PBEsol run on InAlAs2 (space group P-3m1), (10-10) surface, 10.0 Å film finished: mean density of states in a window of roughly ±0.2 eV centred on E_F = 0.478 states/eV per atom
LDA run on ruthenium monophosphide (RuP), thin (100)-oriented layer, ca. 8 Å thick, outermost phosphorus exchanged for arsenic finished: mean density of states in a window of roughly ±0.2 eV centred on E_F = 0.790 states/eV per atom
r²SCAN run on CoTi (space group Pm-3m), (110) surface, 8.3 Å film (remark: doubtful) finished: mean density of states in a window of roughly ±0.2 eV centred on E_F = 0.757 states/eV per atom
PBEsol run on Hf3ZrTi2N6 (space group C2/m), (100) surface, 4.7 Å film finished: mean density of states in a window of roughly ±0.2 eV centred on E_F = 0.577 states/eV per atom
PBEsol run on orthorhombic HfPtSi2 (space group Pmn2_1) finished: mean density of states in a window of roughly ±0.2 eV centred on E_F = 0.289 states/eV per atom, isotropic shear modulus μ (Hill approximation) = 51.30 GPa, Hill Young's modulus E_H = 140.5 GPa
PBE run on MoSi2-type Ti2Zn (space group I4/mmm), (110) slab, slab thickness = 8.5 Å finished: mean density of states in a window of roughly ±0.2 eV centred on E_F = 1.658 states/eV per atom
r²SCAN run on TiPtSi2 (space group Pmc21) finished: mean density of states in a window of roughly ±0.2 eV centred on E_F = 0.387 states/eV per atom
PBE run on orthorhombic ZrTiSi4 (space group F222) finished: mean density of states in a window of roughly ±0.2 eV centred on E_F = 0.347 states/eV per atom
PW91 run on orthorhombic FeCoB (space group Fmmm) finished: mean density of states in a window of roughly ±0.2 eV centred on E_F = 0.812 states/eV per atom, spin polarization P close to the Fermi level = -18.85 %, maximum spin magnetic moment on a single atom = 1.774 Bohr magnetons
r²SCAN run on Fe3CoPdNi (space group Cm), (010) surface, 5.4 Å film finished: mean density of states in a window of roughly ±0.2 eV centred on E_F = 0.790 states/eV per atom, spin polarization P close to the Fermi level = -68.50 %, maximum spin magnetic moment on a single atom = 3.197 Bohr magnetons
PBE run on monoclinic CuIn2 (space group C2/m), (010) slab, slab thickness = 7.1 Å (remark: doubtful) finished: mean density of states in a window of roughly ±0.2 eV centred on E_F = 0.377 states/eV per atom
PBE run on ScNbSi2 (space group Pmc21), (010) surface, 15.6 Å film finished: mean density of states in a window of roughly ±0.2 eV centred on E_F = 0.560 states/eV per atom
PBEsol run on tetragonal TaNbC2 (space group P4/mmm) finished: mean density of states in a window of roughly ±0.2 eV centred on E_F = 0.329 states/eV per atom, average Fermi velocity = 8.654 10⁵ m/s
PBEsol run on tetragonal TaSiAs (space group P4/nmm), (100) slab, slab thickness = 7.0 Å finished: mean density of states in a window of roughly ±0.2 eV centred on E_F = 0.637 states/eV per atom
PBEsol run on tetragonal Ru3Ga (space group I4/mmm), (100) slab, slab thickness = 7.4 Å finished: mean density of states in a window of roughly ±0.2 eV centred on E_F = 1.424 states/eV per atom
PBE run on ZrTiN2 (space group C2/m), (100) surface, 13.3 Å film finished: mean density of states in a window of roughly ±0.2 eV centred on E_F = 0.379 states/eV per atom
r2SCAN+rVV10 run on tetragonal RuCuAl4 (space group I422) finished: mean density of states in a window of roughly ±0.2 eV centred on E_F = 0.463 states/eV per atom
PBE run on B2 ScRu (space group Pm-3m), (110) slab, slab thickness = 18.2 Å finished: mean density of states in a window of roughly ±0.2 eV centred on E_F = 0.987 states/eV per atom
LDA run on trigonal Au3AgIn (space group P3m1), (11-20) slab, slab thickness = 9.2 Å (remark: doubtful) finished: mean density of states in a window of roughly ±0.2 eV centred on E_F = 0.341 states/eV per atom
r²SCAN run on gold (Au), thin (111)-oriented layer, ca. 12 Å thick, outermost gold exchanged for platinum (remark: doubtful) finished: mean density of states in a window of roughly ±0.2 eV centred on E_F = 0.476 states/eV per atom
r²SCAN run on δ-titanium hydride (space group Fm-3m) finished: mean density of states in a window of roughly ±0.2 eV centred on E_F = 0.542 states/eV per atom, average Fermi velocity = 1.999 10⁵ m/s
PBE run on AuGa, thin (001)-oriented layer, ca. 13 Å thick, outermost gallium exchanged for zinc finished: mean density of states in a window of roughly ±0.2 eV centred on E_F = 0.316 states/eV per atom
PBEsol run on SrCu2As2 (space group I4/mmm) finished: mean density of states in a window of roughly ±0.2 eV centred on E_F = 0.392 states/eV per atom
r²SCAN run on Cu2HfP2 (space group P-3m1), (0001) surface, 6.1 Å film finished: mean density of states in a window of roughly ±0.2 eV centred on E_F = 0.168 states/eV per atom